DFT results

We ran RPBE//rev-vdW-DF2 on Al(CH3)Cl(a) → Al(CH3)(a) + Cl(a) on the Rh(100) facet (remark: the path may rise further; only an estimate, as no saddle converged) and found that its activation barrier relative to the adsorbed reactant is 0.48 eV. We ran optB88-vdW//rev-vdW-DF2 on CH3CH(CH3)OH* dissociating to CH3CH(CH3)O* + H* on Ir(111) at 2.5 Me-amd/nm² (1.61 nm² cell, Me-amd: N,N'-dimethylacetamidinate) (remark: the same calculation in rev-vdW-DF2 missed its lab check on clean surfaces' barriers) and found that its activation barrier relative to the adsorbed reactant is 0.75 eV.